Calculated properties

HfPd5In4 in P4/mmm, (1 0 1) face, 9.7 Å thin film
functional: HSE12s
work function φ: 4.47 eV

Ga6PAs5 in Pm, Zn_Ga (site 3 of 6), on 1 of 12 sublattice sites
functional: PET-OMAD-S (machine-learned potential)
substitutional energy: 0.52 eV

ScZr3Ru4 in R-3m, (10-10) face, 6.6 Å thin film
functional: HSE
calculated band gap: 0.00 eV

Y2NiIn, (110) slab, ~7 Å thick, indexed on the ordered crystal's axes, outermost In replaced by Al
functional: GGA-PBEsol
DOS within ~0.2 eV of EF: 0.801 states/eV per atom

TiTa2Ge3Si3 in C2
functional: DFT-LDA
DOS within ~0.2 eV of EF: 0.256 states/eV per atom

HgZn4Te5 in Imm2
functional: GGA-PBEsol
wavenumber of the lowest-lying optical phonon at the Brillouin zone centre (negative if imaginary): 26.54 cm-1

Zr5CdPb3 in P63/mcm
functional: GGA-PBEsol
DOS within ~0.4 eV of EF: 0.754 states/eV per atom

Cs2NaFeBr6 in I4/mmm, neutral Na_i, 30-site supercell
functional: r²SCAN
remark: not the ground state
total spin magnetic moment of the cell: 14 Bohr magnetons
maximum atom-resolved spin moment: 3.956 Bohr magnetons